Calculated properties

cubic Rh (rhodium) (Fm-3m, cubic), freestanding (100) thin film (t = 1.14 nm), slab of 6 atomic layers, ordered Cl adlayer (6.9 atoms/nm²) on the top surface; PBEsol on rescaled r²SCAN geometries (remark: this method missed its lab check on elements' work functions); (Φ_top + Φ_bottom)/2: 5.00 eV